Computed values

cubic indium(III) phosphide (space group F-43m, No. 216), (V_In + Se_P) complex, charge -1, spin 1/2, about Cs symmetry, nucleus: Se with 3 In at 2.64 to 2.66 Å, part of the defect, 4.17 Å from the atom with the most spin by HSE (remark: the isotropic part lacks core polarization; in a test radical the isotropic part was over 25% off the all-electron value) -> principal ⁷⁷Se hyperfine value (smallest in size) 0.24 MHz, principal ⁷⁷Se hyperfine value (middle in size) 0.37 MHz, principal ⁷⁷Se hyperfine value (largest in size) 5.02 MHz